Simulation summary

When ordered AlP0.75As0.25 in P-4m2 (-1% (001) biaxial strain) is calculated with HSE06 hybrid DFT, the volume per atom is 20.8 Å^3/atom.
When TiSi3C4 in R3m (at 8 GPa) is calculated with GFN1-xTB (tight binding), the volume per atom is 10.9 Å^3/atom.